DFT results

crystal	symmetry	system	theory	remark	result
Ba2LaNbO6	Fm-3m	on the lattice of Ba2YNbO6	PW91	-	calculated direct band gap 3.174 eV
tetragonal SnCsClI$_2$	#123	-	PBE	-	average electron effective mass 0.11 m_e
rhombohedral Nb$_2$CB	#166	-	PBE	doubtful: it includes the strain energy of another functional's geometry	formation energy per atom -0.6 eV/atom
Sr2HgB2O6	R-3m	-3% biaxial strain in the (0001) plane, other dimensions held	WC	-	calculated band gap 1.6 eV
Mg$_2$H$_2$O$_3$	-	two-dimensional crystal, +1.5% biaxial strain in its plane	PBE	-	electron affinity (EA) 1.1 eV
orthorhombic Fe$_2$CrB$_3$	#38	-	PBEsol	-	total magnetic moment per atom 0.6 Bohr magnetons per atom
hexagonal SnLi$_8$O$_6$	#185	-	PBE	-	calculated band gap 2.4 eV
orthorhombic RhCrGe	#46	-	PBE	-	mean atomic volume 15 Å³/atom